DFT results

1. AlN(0001):F (3 F per 4 top Al) + 6.0 HF nm⁻², cell area 1.00 nm²: r²SCAN+rVV10 (remark: a rebuilt layer, which a real surface needn't reach; from a provisional projection; the polar slab has an unscreened field) mean ICOHP of the intact back bonds to Al before the modification (surface N bonded to 1 H of the added atoms) -5.64 eV, mean ICOHP of the intact back bonds to Al after the modification (surface N bonded to 1 H of the added atoms) -5.51 eV